First-principles data

formula & symmetry & theory & calculated bandgap [eV] \\
\hline
Mg$_{12}$W$_{11}$SeO$_{48}$ & C2 & r²SCANh & 4.1 \\